Calculated properties

Calculations on Co2(AsO4)Cl (space group P2_1/m) with r2SCAN+U yield an elastic constant (C11) of 126 GPa, an elastic constant (C12) of 56.4 GPa, an elastic constant (C13) of 60.8 GPa, an elastic constant (C22) of 175 GPa, an elastic constant (C23) of 81.2 GPa and an elastic constant (C33) of 123 GPa.

With r2SCAN+rVV10, we obtain for C13H12Cl2N4OPb (space group P-1) an elastic constant (C45) of 2.4 GPa, an elastic constant (C46) of 2.7 GPa and an elastic constant (C56) of -3.0 GPa.